compound & symmetry & functional & remark & ΔH$_{f}$ [eV atom⁻¹] \\
\hline
V$_{2}$ZnO & Cmcm, no. 63 & DFT (r2SCAN) & - & -1.1 \\
Pd$_{2}$BiTe$_{3}$ & P$\bar{3}$m1, no. 164 & DFT-LDA & doubtful: it includes the strain energy of another functional's geometry & -0.3 \\
In2Sb4O8BrCl & I4/mmm & DFT (PBEsol) & - & -1.4 \\
Mg6SnSiO2 & P4/mmm & DFT (r2SCAN) & - & -1.1 \\
SrPdZnAs$_{2}$ & I$\bar{4}$m2, no. 119 & DFT (r2SCAN) & - & -0.7 \\
CoAgPtNiAl$_{4}$ & Pmmm, no. 47 & DFT (PBEsol) & - & -0.6 \\
Cs$_{2}$CoF$_{5}$ & P4/mmm, no. 123 & MS1 & doubtful: it includes the strain energy of another functional's geometry & -2.4 \\
Ba2NiO2F2 & I4/mmm & optB88-vdW & doubtful: it includes the strain energy of another functional's geometry & -2.9 \\
Hf$_{3}$Rh$_{2}$AuAl$_{3}$ & P$\bar{6}$2m, no. 189 & hybrid DFT (HSE06) & doubtful: it includes the strain energy of another functional's geometry & -0.9 \\
TiNi$_{4}$S$_{4}$ & I$\bar{4}$2m, no. 121 & hybrid DFT (HSE06) & - & -0.5 \\
CaTiIrAl & P-42m & PET-OMAD-S (machine-learned potential) & - & -0.3 \\
BaTa2Sb2O11 & Cm & DFT (r2SCAN) & - & -2.4 \\